Calculated properties

* Pd2Si (P-62m), Cd substituting for Pd (Cd_Pd), the lowest of the inequivalent sites: PBEsol on r²SCAN geometries (remark: not checked against measurements) solution energy (against bulk Cd and bulk Pd) 1.07 eV
* the gas-phase dissociative ionization e⁻ + Mo(CO)5(thf) → Mo(CO)5⁺ + THF + 2 e⁻, thf: tetrahydrofuran: B2GP-PLYP-D3(BJ)//ωB97X-D3(BJ) (remark: not checked against measurements) thermochemical threshold energy at 0 K 9.66 eV
* Al-substituted anatase TiO2 with 2 Al on the Ti sublattice and 1 vacancy on the O sublattice per 24 f.u., lowest arrangement found, stress-free, space group P2/m, the ideal anatase cell's axes a ≤ b: LDA (remark: the same calculation in r2SCAN+rVV10 missed its lab check) soft-mode share of the ionic permittivity along b 0.30
* BN (F-43m), C on B's site next to S on N's site, charge +1, spin 1/2, about C3v symmetry, nucleus: N with 4 B at 1.53 to 1.58 Å, 4.39 Å from the atom with the most spin, mean of 3 alike: r²SCAN on HSE06 geometries (remark: the sign means little, as η is near 1) quadrupole coupling eQVzz/h of ¹⁴N 0.43 MHz
* amorphous In-Ga mixed oxide with a molar In-to-Ga ratio of 1:1, Ga atom (neighbours O at 1.86, 1.92, 1.94, 2.04, 2.10 and 2.21 Å; nearest metal Ga at 2.75 Å), defect-free, quenched sample 6: r2SCAN (remark: not checked against measurements; a learned potential made the glass) initial-state Ga 1s binding-energy shift (relative to its element's mean in the defect-free film) -0.28 eV
* reaction ScCp3* → Sc(cyclo[CCHCHCHCH])Cp2* + H* on Al/Sc-terminated Al3Sc(111) precovered with 3.4 C2H5 per nm², 2.03 nm² cell: optB88-vdW//rev-vdW-DF2 (remark: the same calculation in rev-vdW-DF2 missed its lab check on clean surfaces' barriers; the surface itself rearranges; the layer rearranges into a higher form than its reference, and a lower one may exist; any barrier to entering the layer is left out) energy of the transition state relative to the gas-phase reactant -0.12 eV
* gaseous CCl3O, name: trichloromethoxy radical: G0W0@ωB97X-D3(BJ)//ωB97X-D3(BJ) (remark: not checked against measurements) binding energy of occupied level 13 (counted from the highest, with levels of like energy grouped) 17.0 eV, binding energy of occupied level 14 (counted from the highest, with levels of like energy grouped) 17.2 eV, binding energy of occupied level 15 (counted from the highest, with levels of like energy grouped) 17.5 eV, binding energy of occupied level 16 (counted from the highest, with levels of like energy grouped) 17.5 eV, binding energy of occupied level 17 (counted from the highest, with levels of like energy grouped) 18.0 eV, binding energy of occupied level 18 (counted from the highest, with levels of like energy grouped) 20.4 eV
* otherwise hydrogen-terminated Si(110) surface, band of the antisymmetric Si-Cl stretch of Cl bonded to Si (2 modes per cell) at the reacting site after the step SiCl4(g) → SiCl3* + Cl* (at two bonded surface atoms (bare Si and bare Si)), 1.3 nm² cell: r²SCAN+rVV10 (remark: not checked against measurements; the product may have lower forms) infrared intensity (per cell, field normal to the surface) 0.0 km/mol
* F on O's site in amorphous In-Ga-Zn oxide (In:Ga:Zn = 10:1:1), at an O site originally bonded to In at 2.09 Å, In at 2.15 Å, In at 2.26 Å, In at 2.42 Å, Fermi level at the conduction band minimum, against ½F2 and ½O2: HISS (remark: a learned potential made the glass; not checked against measurements; one site in one model; the ion has left its site, so it's more like an interstitial near a neutral vacancy) formation energy (charge -1) 0.38 eV
* alpha-Al2O3, vacancy–Hf defect pair (V_Al–Hf_Al), charge -3, spin 1/2, about C1 symmetry, nucleus: Hf with 6 O at 1.91 to 2.26 Å, part of the defect and with the most spin: PBEsol on HSE06 geometries (remark: hardly checked against measurements for such a metal; the orbital term is left out, and may be large; the isotropic part lacks core polarization) isotropic ¹⁷⁷Hf hyperfine coupling a -53.8 MHz, axial ¹⁷⁷Hf hyperfine coupling b (A∥ = a + 2b) -19.3 MHz
* F-covered 4H-SiC(11-20) (bare starting surface, 7.5 F nm⁻²), reaction F(g) → F(surface), 1.07 nm² cell: RPBE//r²SCAN+rVV10 (remark: r2SCAN+rVV10 missed its lab check on metals) mean reaction energy (from zero up to this coverage) -5.05 eV
* Si0.5Ge0.5(100), with OH on each dimer's Si and H on its Ge, on alternate sides of the row, etch step (*GeH)(*Si)2Si(OH) + HBr(g) → (*GeH)(*Si)2SiBr + H2O(g) (HBr replacing OH), at the Si that starts bonded to O at 1.66, Si at 2.35, Si at 2.36 and Ge at 2.47 Å, whose 1.66 Å bond breaks, 1.22 nm² cell: r²SCAN+rVV10 (remark: one random arrangement of the alloy) zero-point correction to the activation barrier (from the adsorbed state) 0.09 eV, zero-point correction to the transition-state energy (relative to the separated reactants) 0.14 eV, zero-point correction to the adsorption energy before reaction 0.05 eV, zero-point correction to the reaction energy (from the separated reactants to the separated products) 0.07 eV
* paratellurite (TeO2), Re substituting for Te (Re_Te): HSE06 (remark: this charge state isn't settled) distance from the Re atom to its nearest neighbour, O (charge 0) 1.86 Å, displacement of the Re atom from the lattice site (charge 0) 0.22 Å, distance from the Re atom to its nearest neighbour, O (charge -1) 1.70 Å, displacement of the Re atom from the lattice site (charge -1) 0.47 Å, distance from the Re atom to its nearest neighbour, O (charge -3) 1.71 Å, displacement of the Re atom from the lattice site (charge -3) 0.57 Å
* fluorinated wurtzite ZnO(10-10) slab, 11.9 F per nm², Cl atom (in Cl3Zr; bonded to Zr, and to Zn of the surface) of reacted ZrCl4 (split into Cl3F2Zr (with F2 from the slab, on O and Zn) and Cl (on Zn)), coverage 0.75 per nm²: r²SCAN on r²SCAN+rVV10 geometries (remark: the surface is metastable, as it has a lower form; other products may be lower) Bader charge of Cl (ground state) -0.60 e, Bader charge of Cl (with the core hole, counting its charge) 0.05 e, adsorbate's gain of Bader electrons with the core hole (which overstates the charge transfer) 0.28
* amorphous SiO2 surface model (OH coverage = 4.1 nm⁻²), band of the O-H stretch of OH bonded to Hf (one mode per cell) at the reacting site after the step (O)2Hf(NEtMe)2* + H2O → (O)2Hf(NEtMe)(OH)* + HNEtMe (earlier: Hf(NEtMe)4 binds at O-H and loses NEtMe as HNEtMe, then the grafted group loses NEtMe as HNEtMe to another O-H), 1.5 nm² cell: PBEsol (remark: one small patch, and a learned potential made the glass; the product may have lower forms) mean length of the stretching bonds 0.966 Å
* the reaction SiHCl3* → SiCl3* + H* on Si-terminated C54-TiSi2(111) precovered with 1.7 C6H6 per nm², 1.82 nm² cell: rev-vdW-DF2 (remark: this method missed its lab check on clean surfaces' barriers; an adsorbed state may be short-lived; no saddle, as the path falls straight to the products; the top lies below the separated reactants or products) energy of the proposed path's top above the adsorbed reactant -0.02 eV
* amorphous In-Ga-Zn oxide (In:Ga:Zn = 3:1:1), Zn atom (bonded to 4 O; 3.38 Å from the defect) at an O vacancy (charge +2; the missing O was bonded to 2 In and 1 Ga; nearest metals Ga at 1.7 Å, In at 2.1 Å, In at 2.3 Å, In at 3.2 Å and Ga at 3.3 Å): LAK on r²SCAN geometries (remark: such values missed their lab check; a learned potential made the glass) quadrupole coupling C_Q of ⁶⁷Zn 22.4 MHz
* clean (110)-oriented InP surface, reaction CBr4(g) → CBr3* + Br* (dissociative adsorption; CBr3 goes to the P atom and Br to the In atom) at two bonded surface atoms (bare In and bare P), 1.47 nm² cell: r²SCAN+rVV10 (remark: not checked against measurements) adsorption energy before reaction (negative if bound) -0.74 eV, reaction energy (from the separated reactants to the product) -2.67 eV
* Al(CH3CH(CH2)CH3)2(EtCp) adsorbed on Al-terminated Ni2Al3(10-11): optB88-vdW//rev-vdW-DF2 (remark: the same calculation in rev-vdW-DF2 missed its lab check on binding energies; an adsorbate's ring lies on the surface, and has nearly left its metal) harmonic free energy of adsorption at 10 Pa (200 °C) -0.77 eV, harmonic free energy of adsorption at 10 Pa (300 °C) -0.45 eV, harmonic free energy of adsorption at 10 Pa (400 °C) -0.12 eV
* gas-phase dissociative ionization e⁻ + SbCl2(OSiMe3) → SbCl(OSiMe3) + Cl⁺ + 2 e⁻: CCSD(T)//ωB97X-D3(BJ) (remark: not checked against measurements) thermochemical threshold energy at 0 K 16.44 eV
* amorphous HfO2 with 6.7 OH per nm², then modified (added HF: 6.7 per nm²), recoil ejection of H2O from the surface, kick along the outward normal to the group H2O as a whole, which has no covalent bonds to the surface and whose H is outermost, 1.19 nm² cell at 0 K: HSE06 on r²SCAN geometries (remark: not checked against measurements; a learned potential made the glass) frozen-atom removal energy (to take neutral H2O far away with every atom frozen) 0.97 eV
* a-InGaZnO (In:Ga:Zn = 1:1:4), In atom (bonded to 4 O at 2.03 to 2.10 Å), defect-free, quenched sample 5: LAK on r²SCAN geometries (remark: such values missed their lab check, which had only other elements; a learned potential made the glass) quadrupole coupling C_Q of ¹¹⁵In -182 MHz
* O dangling bond (backed by one Si) with added H near the interface of SiO2 on Si(001) under 1.5% biaxial compression, 5.4 Å into the amorphous SiO2 from interface 1: HISS (remark: one site in one model; a nearby site is lower; a lower state of another sort isn't counted; a lower structure may be missing; the same calculation in HSE06 missed its lab check) passivation reaction energy (negative if exothermic) exchanging atoms with H2 molecules (Fermi level at mid-gap of Si) -2.67 eV
* ferroelectric Pca2_1 Hf0.5Zr0.5O2(001) film sandwiched between N-terminated TiN(111) electrodes under short-circuit conditions, 8 cation planes thick, ordered alloy, rock-salt TiN strained to fit the film, abrupt single-domain model, polarization counted from cubic fluorite, with 1/2 O removed for each outermost cation at its top interface, polarized away from the top interface: r²SCAN+rVV10 (remark: not checked against measurements) out-of-plane zero-field polarization of the structure in the film's middle (counted from cubic fluorite) 72.6 μC/cm², electric displacement field in the film's middle 77.6 μC/cm², out-of-plane strain in the film's middle (relative to the bulk at the same in-plane lattice) -0.9 %, mean out-of-plane polar cation-anion offset in the bulk 0.29 Å
* ferroelectric LiTaO3 (R3c), Fe interstitial (Fe_i): r²SCAN with HSE06 band edges (remark: a lower state may be missing; the guest may have taken a host atom's site; such peaks were too low in GaN) emission peak if radiative (hole capture at charge +2) 2.36 eV
* a-SiO2 on a-InGaZnO4, O atom (bonded to 1 Si at 1.63 Å and 2 In at 2.19 to 2.44 Å; 3.4 Å from the defect's centre; 1.8 Å into the amorphous InGaZnO4 from the interface) at an O vacancy with added N (charge -1; 1.3 Å into the amorphous InGaZnO4 from the interface) in a stack: r²SCAN ΔSCF on HSE06 geometries (remark: atoms' shifts narrowly missed their lab check; one small model of the interface) core-level O 1s binding-energy shift (relative to the same atom without the defect) -0.55 eV
* V_O with added N near the a-HfO2/a-SiO2 interface, 1.2 Å into the amorphous HfO2 from interface 1: HSE06 (remark: one site in one model; this method missed its lab check) isotropic N-14 hyperfine coupling of the atom with the most spin (charge state +4) 45.7 MHz
* β-Si3N4(0001) surface with 6.0 Si-H and 6.0 NH groups per nm², etch step (*N)2(*NH)SiH + HCl(g) → (*N)2SiHCl···*NH2 (HCl adding across the Si-N back bond (to *NH)), 1.50 nm² cell: r²SCAN+rVV10 theoretical gap of the thin slab with its surface states (before the step) 4.51 eV
* reaction Co(CH3C(CH2)CH3)(tmeda)Cl* → Co(tmeda)Cl* + CH3C(CH2)CH3* on Al/Co-terminated CoAl(110), tmeda: tetramethylethylenediamine: harmonic transition-state theory on rev-vdW-DF2 (remark: this method missed its lab check on barriers; a bond is so stretched that an adsorbate may be little more than its pieces) log10 of the forward rate constant in s⁻¹ (200 °C) 5.8, log10 of the forward rate constant in s⁻¹ (300 °C) 7.5, log10 of the forward rate constant in s⁻¹ (400 °C) 8.6
* cubic Y2O3, H–H defect pair (H_i–H_i), charge +1, spin 1/2, about C1 symmetry, nucleus: O with 4 Y at 2.26 to 2.33 Å and 1 H at 2.33 Å, 2.33 Å from the atom with the most spin: HSE06 (remark: this charge is never the stable one) isotropic ¹⁷O hyperfine coupling a -25.0 MHz, axial ¹⁷O hyperfine coupling b (A∥ = a + 2b) -16.5 MHz, quadrupole coupling eQVzz/h of ¹⁷O -1.46 MHz, field-gradient asymmetry η 0.55, net spin on the atom (in its Voronoi cell) 0.097 electrons, net s spin on the atom (in its PAW sphere) 0.004 electrons
* rearrangement of adsorbed Ta(CH3O)5(NH) to adsorbed Ta(CH3OH)(CH3O)4N on the N-terminated (10-11) surface of ε-TaN: optB88-vdW//rev-vdW-DF2 (remark: the same calculation in rev-vdW-DF2 missed its lab check) activation barrier from the adsorbed reactant 1.19 eV
* Nb3/Cu(100), unreacted with the surface: RPBE (remark: the same calculation in r2SCAN+rVV10 missed its lab check) energy of the heaped or upright form less the flat-lying form 1.75 eV